Computed values

Within r2SCAN+rVV10, the RP-type layered perovskite Ba<sub>3</sub>Hf<sub>2</sub>O<sub>7</sub> (I4/mmm film, (001) orientation, biaxial strain of 0%, a ≤ b along the ideal Ruddlesden-Popper axes) (remark: this method missed its lab check; r2SCAN+rVV10 missed a lab check of how strain shifts anatase's soft mode) is found to have a soft-mode share of the ionic permittivity along a of 0.36 and a soft-mode share of the ionic permittivity along b of 0.36.
The Li<sub>Ga</sub>-Hf<sub>Ga</sub> complex in β-gallia [C2/m, #12] (charge 0, spin 1/2, on the Ga site with 6 O at a mean 2.00 Å and the Ga site with 6 O at a mean 2.00 Å, about C1 symmetry, nucleus: Ga with 6 O at 1.93 to 2.06 Å, 2.06 Å from the atom with the most spin) was studied in r2SCAN on HSE06 geometries, where its quadrupole coupling eQVzz/h of ⁶⁹Ga equals 17.1 MHz and its net spin on the atom (in its Voronoi cell) equals -0.007 electrons.
Within HSE, an adatom of Cl on free-standing monolayer WS2 (2H) under 2% biaxial tension (remark: such sites, shapes and spins missed their lab check) is found to have a net spin moment (charge +1) of 0.0 μB, a distance from the Cl atom to its nearest neighbour, S (charge +1) of 2.01 Å, a height of the Cl atom above the sheet's outer atomic plane (charge +1) of 1.88 Å, a Bader charge of the Cl atom (charge +1) of -0.15 e, a net spin moment (charge 0) of 1 μB and a distance from the Cl atom to its nearest neighbour, S (charge 0) of 2.49 Å.
Ta on Si's site in 4H-SiC [P63mc] (4H polytype, charge 0, spin 1/2, on the quasi-cubic site of Si, about C1 symmetry, nucleus: C with 3 Si at 1.85 to 1.86 Å and 1 Ta at 2.08 Å, 2.08 Å from the atom with the most spin) was studied in r2SCAN on HSE06 geometries (remark: not fully relaxed), where its net spin on the atom (in its Voronoi cell) equals 0.039 electrons.
hydrogen-occupied oxygen vacancy (one H) in a-In-Ga-Sn-O, metal atomic ratio In:Ga:Sn = 1:1:1 (avg. over sites) was studied in r2SCAN + transition-state theory (remark: a learned potential made the glass; not checked against measurements; in r2SCAN it would probably ionise first at some sites), where its log10 of the lowest-barrier hop's rate per second (charge +1, from H on metal to a hydroxyl, at 100 °C) equals -1.9, its log10 of the lowest-barrier hop's rate per second (charge +1, from H on metal to a hydroxyl, at 250 °C) equals 2.3 and its log10 of the lowest-barrier hop's rate per second (charge +1, from H on metal to a hydroxyl, at 400 °C) equals 4.7.
Within HSE, a Si vacancy–H complex near the Si<sub>4</sub>O<sub>5</sub>N<sub>2</sub>/Si(001) interface (1.0 Å deep in Si, measured from interface 1) (remark: one site in one model; the passivant doesn't stay bonded at the defect; the defect moves or rebonds away from this site; not checked against measurements) is found to have a binding energy (positive if bound) relative to a free H atom (charge +1 before and after) of 3.54 eV, a binding energy (positive if bound) relative to a free H atom (Fermi level at the VBM of Si) of 3.54 eV and a binding energy (positive if bound) relative to a free H atom (Fermi level at mid-gap of Si) of 3.38 eV.
An O atom (bonded to 2 In and 1 Ga at 1.81 to 2.20 Å) in amorphous In-Ga oxide (In:Ga = 2:1) (defect-free, quenched sample 5) was studied in LAK on r2SCAN geometries (remark: such values missed their lab check; a learned potential made the glass), where its quadrupole coupling C_Q of ¹⁷O equals 5.02 MHz.
The reaction H2O(g) → O(surface) + H2(g) on O adsorbed on clean Ir(111), coverage 5.2 nm⁻² (surface area of 0.76 nm² per cell) was studied in RPBE//r2SCAN+rVV10 (remark: r2SCAN+rVV10 missed its lab check), where its mean reaction energy (from zero up to this coverage) equals 1.02 eV.
An N atom (bonded to 2 H and C, and to Hf of the surface; donating an H bond to O) of intact adsorbed aniline on hydroxylated m-HfO<sub>2</sub>(-111) termination (per nm²: 2.3 terminal OH, 2.3 μ-OH, 2.3 H<sub>2</sub>O) (at a coverage of 0.76/nm²) was studied in r2SCAN on r2SCAN+rVV10 geometries, where its Bader charge of N (ground state) equals -1.32 e, its Bader charge of N (with the core hole, counting its charge) equals -1.31 e and its adsorbate's gain of Bader electrons with the core hole (which overstates the charge transfer) equals 0.16.
Within LDA, the RP-type layered perovskite Sr<sub>4</sub>Zr<sub>3</sub>O<sub>10</sub> (P21/c film, (001) orientation, biaxial strain of +2%, a ≤ b along the ideal Ruddlesden-Popper axes) (remark: the same calculation in PBEsol on the r2SCAN+rVV10 structure missed its lab check; the Ruddlesden-Popper cell can't hold tilts that may lower it) is found to have an optical permittivity along a of 4.45, an optical permittivity along b of 4.45 and an optical permittivity along c of 4.40.
a Ge dangling bond (backed by three Si) near the interface of SiO2 on relaxed Si0.75Ge0.25(001) (0.5 Å into the Si0.75Ge0.25 from interface 2, total charge 0, reaction: Ge-H → bare Ge + H in a nearby bond) was studied in r²SCAN (remark: one path at one site in one model; the climb out of an intermediate well exceeds this barrier; more than one step, with one saddle converged; the products have a lower arrangement; the same calculation in HSE06 missed its lab check), where its reverse barrier equals 0.29 eV.
interstitial H near the interface of amorphous Al2O3 on SnO(001) (0.0 Å into the SnO from interface 1, bonded to 1 O at charge +1, bonded to 1 Sn at charge -1) was studied in r2SCAN+rVV10 (remark: one site in one model; one charge is only metastable; its depth differs with its charge; the same calculation in HSE06 missed its lab check), where its transition level above valence band of SnO (+1/-1) equals 1.04 eV.